First-principles data

Calculations on the band of the bend of OH bonded to Si (the lower in wavenumber of 2 such; 3 modes per cell) at the reacting site before the step O-H* + O-Ru(C5H5)* → (O)2Ru* + CpH (earlier: RuCp2 binds at O-H and loses Cp as CpH) on SiO2 (amorphous, surface OH: 4.1 nm⁻²) (simulation cell of 1.5 nm²) with r2SCAN+rVV10 (remark: such values missed their lab check in r2SCAN+rVV10; one small patch, and a learned potential made the glass) yield a harmonic freq. (intensity-weighted avg.) of 858 cm^-1.
With PBEsol, we obtain for the band of the symmetric Ru-C stretch of CH3 bonded to three Ru (one mode per cell) at the reacting site after the step InMe3 → InMe2* + Me* on bare Ru(0001) surface (simulation cell of 1.0 nm²) (remark: such values missed their lab check in r2SCAN+rVV10; the product may have lower forms) a harmonic frequency of 415 cm^-1.
Calculations on a substitutional Al impurity at the Hf site complexed with a substitutional Si impurity at the Hf site in ferroelectric orthorhombic HfO2 (charge -1, C1 symmetry, local vibrational mode: the 3rd highest of 3) with RPBE at r2SCAN's lattice (remark: its lab check passed, but had no case like this; may lie within the host's longitudinal optical band) yield a harmonic vibrational frequency of 806 cm^-1.
Calculations on the band of the wag of NH2 bonded to Al (mixed with the rock of NH2 bonded to Al; the higher in wavenumber of 2 such; 3 modes per cell) at the reacting site after the step N-H* + MoO2Cl2 → N-MoO2Cl* + HCl on (10-10) face of AlN whose topmost Al atoms each carry one NH2 and whose topmost N atoms each carry one H (simulation cell of 0.9 nm²) with r2SCAN+rVV10 (remark: the product may have lower forms) yield a harmonic freq. (intensity-weighted avg.) of 674 cm^-1 and a harmonic frequency ω of the deuterated analog (D for H) of 517 cm^-1.